DFT results

compound, space group, system, method, remark, result
amorphous phase of InGaZnO₄ (270 K/ps quench), -, "O atom (bonded to 1 In, 1 Ga and 1 Zn; 3.31 Å from the defect) at an O vacancy holding one H (charge -1; as H on metal; the missing O was bonded to 2 In, 1 Ga and 1 Zn; nearest metals Zn at 1.8 Å, In at 1.8 Å, Ga at 1.9 Å, In at 2.7 Å and Ga at 3.3 Å)", r²SCAN, "not checked against measurements; a learned potential made the glass; it may ionize in a larger cell; metals trap two of the electrons, and in HSE06 such forms are almost never as stable as charge +1; includes a lasting rearrangement of the glass; without the cell's charged background, about 0.2 eV higher per unit of positive charge; with the core hole its sign may differ", "O 1s binding energy shift without final-state effects, relative to the O average in the defect-free film -0.25 eV; defect-induced initial-state shift in the O 1s binding energy of the same atom -0.26 eV"
zinc-blende aluminum monophosphide, "F-43m, No. 216", "Ni at an interstitial site (Niᵢ), optimal growth conditions for doping, Ni at -0.47 eV on a chemical-potential scale where the pure element is 0", r2SCAN with HSE06 band edges, a lower state may be missing; not checked against measurements, formation energy in the +2 charge state with the Fermi level at the valence band maximum 0.59 eV; formation energy in the +1 charge state with the Fermi level at the valence band maximum 0.68 eV; formation energy in the 0 charge state with the Fermi level at the valence band maximum 1.43 eV; defect formation enthalpy with the Fermi energy at midgap 1.43 eV
rock salt-type Al₀.₇₅Sc₀.₂₅N:B (2.08% of cations), -, "no applied stress, one SQS realization with cell contents Al₃₅Sc₁₂BN₄₈", LDA, the same calculation in r2SCAN+rVV10 missed its lab check, energy relative to the wurtzite phase 68.6 meV per formula unit
amorphous oxide of Ga and Zn in the atomic ratio 1:2, -, "O atom (bonded to 2 Ga and 1 Zn; 3.14 Å from the defect) at interstitial H (charge -1; as a hydroxyl; nearest metals Ga at 2.4 Å, Zn at 2.5 Å, Zn at 2.5 Å, Zn at 2.6 Å and Zn at 3.0 Å)", r²SCAN, "not checked against measurements; a learned potential made the glass; it may ionize in a larger cell; metals trap two of the electrons, and in HSE06 such forms are almost never as stable as charge +1; without the cell's charged background, about 0.2 eV higher per unit of positive charge; with the core hole its sign may differ", "O 1s binding energy shift without final-state effects, relative to the O average in the defect-free film 0.10 eV; defect-induced initial-state shift in the O 1s binding energy of the same atom -0.12 eV"
α-gallium sesquioxide, "R-3c, No. 167", "substitutional Na on the Ga site (Na_Ga), charge state -2", r²SCAN, -, Na–O distance to the 3 nearest O neighbors 2.11 Å; Na–O bond-stretching force constant (3 nearest O neighbours) 5.2 eV/Å²; sodium–oxygen separation for the 4th to 6th closest neighbouring oxygen atoms 2.27 Å; k_stretch(Na–O) for the 4th–6th nearest O 1.7 eV/Å²
amorphous oxide of In and Zn in the atomic ratio 1:5, -, "In atom (neighbours O at 2.15, 2.16, 2.22 and 2.23 Å; nearest metal Zn at 2.93 Å; 1.97 Å from the defect) with the most spin in its sphere at an O vacancy (charge +1; the missing O was bonded to 3 In; nearest metals In at 2.0 Å, In at 2.0 Å, In at 2.2 Å, Zn at 3.2 Å and Zn at 3.2 Å)", r²SCAN, a learned potential made the glass; it may ionize in a larger cell; this form is never the stable one in HSE06, Ns↑ − Ns↓ in the atom's PAW sphere 0.074 electrons; p-orbital spin population in the atom's PAW sphere 0.053 electrons; l = 2 spin population in the atom's PAW augmentation sphere 0.005 electrons
c-elemental silicon, -, "vanadium at an interstitial site, charge +1, spin 2, about D2d symmetry, nucleus: Si with 4 Si at 2.33 to 2.41 Å and 1 V at 2.48 Å, 2.48 Å from the atom with the most spin, mean of 4 alike", DD-PBE0 on HSE06 geometries, the ground state is unsure, atomic spin population (Voronoi partitioning) 0.100 electrons
alpha-quartz silicon(IV) oxide, -, "substitutional Os on the Si site (Os_Si), net magnetization 2 μB (q = -2), 3 μB (q = -3)", DD-r2SCAN, an unsure charge correction, transition level ε(-2/-3) measured from the VBM 8.75 eV; transition level ε(-2/-3) measured down from the CBM 1.83 eV